Crystal & Space group & System & Functional & Remark & Result \\
\hline
Ni7Pd2Fe2Mn & P-4m2 & Co at the Pd position (Co_Pd), on 1 of 8 sublattice sites & r²SCAN+rVV10 & - & near-Fermi-level density of states (DOS, window half-width ≈ 0.4 eV) 0.533 states/eV per atom; spin polarization near E_F -47.26 %; total magnetic moment per cell 65.12 μ_B; largest atomic spin magnetic moment 3.876 μ_B \\
Cr2TiHf2N5 & Imm2 & - & v2-sregTM & - & magnetic moment 0.45 μB per atom \\
(010) Sc3SbSe2 surface & C2/c & 5.9 Å slab & r²SCAN+SOC & - & work function Φ 3.77 eV \\
(11-20) CoFe3Mn3 surface & R3m & 6.1 Å slab & optPBE-vdW & not the ground state; doubtful & work function Φ 4.27 eV \\
Sc4CP2 & Pbam & - & DFT (PBEsol) & - & bulk modulus B_0 109 GPa \\
IrSn4 & Ccce & (010) surface, 5.7 Å film & r²SCAN+SOC & - & work function Φ 4.27 eV \\
AsS & C2/m & Br at the S position (Br_S), on 1 of 24 sublattice sites & PET-OMat-S (machine-learned potential) & doubtful: it includes the strain energy of another functional's geometry & ΔE_sub 0.46 eV \\
LaTaSi3 & - & (11-20) film, about 9 Å thick (on the ordered crystal's own axes), with Ga for the outermost Si & HISS & - & near-Fermi-level density of states (DOS, window half-width ≈ 0.2 eV) 0.454 states/eV per atom \\
PrMnSi & P4/nmm & - & hybrid DFT (HSE06) & - & calculated bandgap 0.00 eV \\
NiYSiN & - & (100) film, around 7 Å in thickness, indices relative to the ordered structure's axes, outermost Ni exchanged for Fe & hybrid DFT (HSE06) & doubtful & work function Φ 3.67 eV \\
Ta3Ge2 & P4/mbm & (100) surface, 10.2 Å film & HSE03 & - & calculated bandgap 0.00 eV \\
Pd5Ag2Te & I4mm & neutral Te vacancy, 32-atom cell & optB88-vdW & - & near-Fermi-level density of states (DOS, window half-width ≈ 0.4 eV) 0.579 states/eV per atom \\
Sc3Hf4Zr4 & Immm & - & PET-OMat-S (machine-learned potential) & - & bulk modulus B_0 73 GPa \\
CuSrGe & P-6m2 & - & DFT (PBEsol) & - & near-Fermi-level density of states (DOS, window half-width ≈ 0.2 eV) 0.608 states/eV per atom; Fermi velocity averaged over the Fermi surface 4.754 10⁵ m/s \\
In2Rh3Mg & P-3m1 & - & HISS & - & near-Fermi-level density of states (DOS, window half-width ≈ 0.2 eV) 0.193 states/eV per atom \\
TlBaAs & P3m1 & Pt at the Tl position (Pt_Tl), on 1 of 9 sublattice sites & SevenNet-l3i5 (machine-learned potential) & - & ΔE_sub -0.86 eV \\
WV2Si2 & P4/mbm & As at the Si position (As_Si), on 1 of 12 sublattice sites & DFT (PBEsol) & - & near-Fermi-level density of states (DOS, window half-width ≈ 0.4 eV) 0.807 states/eV per atom \\
RhW & Pmma & - & DFT (r2SCAN) & - & near-Fermi-level density of states (DOS, window half-width ≈ 0.2 eV) 0.703 states/eV per atom; Fermi velocity averaged over the Fermi surface 5.413 10⁵ m/s \\
Hf3Si3N8 & C2 & neutral Si-site vacancy (V_Si) (site 2 of 2), 28-atom supercell & mBJ & doubtful: the cell, or its vacuum, may be too small for this result & calculated widest gap in the density of states around E_F 1.433 eV; calculated electronic gap between occupied and empty levels 0.000 eV \\
BaAl2Sn2 & I4/mmm & - & PET-OMat-S (machine-learned potential) & - & average volume per atom 28.7 Å³/atom \\
ZrKSe2F & P21/m & - & hybrid DFT (HSE06) & - & calculated smallest direct gap 1.905 eV \\
Pt6Zn8Al & R-3 & neutral C interstitial, 30-atom cell & DFT (PBEsol) & - & near-Fermi-level density of states (DOS, window half-width ≈ 0.4 eV) 0.362 states/eV per atom \\
Ta2Hf5C7 & P-1 & neutral B interstitial defect (B_i), supercell size: 28 atoms, reference: pure elements & rev-vdW-DF2 & doubtful: it includes the strain energy of another functional's geometry & energy of formation 3.62 eV \\
ZrVO4 & P2/c & neutral H interstitial, 24-atom cell & PBE0 & - & calculated electronic gap between occupied and empty levels 2.523 eV; total magnetic moment per cell 5 μ_B; largest atomic spin magnetic moment 1.553 μ_B \\